model 3 of the SiO<sub>2</sub>/Si(001) interface, Si dangling bond (backed by three Si, a centre of the Pb family) with added Br near the interface, Si side of interface 1, d = 0.9 Å by DFT-r2SCAN (remark: one site in one model; shallow levels aren't counted; a lower structure may be missing) => defect charge stable across the Si bandgap 0.00 e